## F-substituted a-InGaZnO4 (initially bare, 0.9 O nm⁻² replaced, 2 F for each), A = 1.16 nm² per surface cell
HSE06//r²SCAN+rVV10 results
remark: one patch of a glass that a learned potential made
E_VBM − E_vac for the upper half of the slab: -7.72 eV
conduction band minimum of the slab's upper half relative to vacuum: -4.60 eV

## AlN(10-10), with one NH2 on each top Al and one H on each top N, after replacing 4.3 NH2 per nm² by Cl, A = 0.93 nm² per surface cell
r²SCAN+rVV10 results
E_VBM − E_vac for the upper half of the slab: -6.19 eV
conduction band minimum of the slab's upper half relative to vacuum: -1.37 eV

## structurally rearranged NH2- and NH-functionalized amorphous Si3N4 that has adsorbed 1.7 HF molecules per square nanometer, A = 1.16 nm² per surface cell
r²SCAN+rVV10 results
remark: a rebuilt layer, which a real surface needn't reach; one patch of a glass that a learned potential made
E_VBM − E_vac for the upper half of the slab: -4.99 eV
conduction band minimum of the slab's upper half relative to vacuum: -0.71 eV

## initially bare Si0.5Ge0.5(100), with buckled dimers (p(2×2)), after adsorbing 9.8 F per nm², A = 1.23 nm² per surface cell
HSE06//r²SCAN+rVV10 results
remark: a rebuilt layer, which a real surface needn't reach; one random arrangement of the alloy; r2SCAN+rVV10 missed its lab check on level shifts
E_VBM − E_vac for the upper half of the slab: -6.48 eV
conduction band minimum of the slab's upper half relative to vacuum: -5.07 eV

## amorphous HfO2 with 6.7 OH per nm², after adsorbing 5.0 HCl per nm², 1.20 nm² cell
r²SCAN+rVV10 results
remark: a rebuilt layer, which a real surface needn't reach; one patch of a glass that a learned potential made
E_VBM − E_vac for the upper half of the slab: -7.62 eV
conduction band minimum of the slab's upper half relative to vacuum: -3.05 eV

## restructured a-SiO2 with OH groups after adsorption of 2.8 HCl molecules per nm², A = 1.45 nm² per surface cell
r²SCAN+rVV10 results
remark: a rebuilt layer, which a real surface needn't reach; one patch of a glass that a learned potential made
E_VBM − E_vac for the upper half of the slab: -8.09 eV
conduction band minimum of the slab's upper half relative to vacuum: -2.25 eV

## Cl-substituted a-Al2O3 (initially bare, 2.7 O nm⁻² replaced, 2 Cl for each), A = 1.11 nm² per surface cell
r²SCAN+rVV10 results
remark: a rebuilt layer, which a real surface needn't reach; one patch of a glass that a learned potential made
E_VBM − E_vac for the upper half of the slab: -7.89 eV
conduction band minimum of the slab's upper half relative to vacuum: -3.56 eV

## a rearranged form of fluorinated β-Ga2O3(010), with terminal F and bridging F, after replacing 2.9 O per nm² by 2 F each, 1.37 nm² cell
r²SCAN+rVV10 results
remark: a rebuilt layer, which a real surface needn't reach
E_VBM − E_vac for the upper half of the slab: -9.28 eV
conduction band minimum of the slab's upper half relative to vacuum: -5.23 eV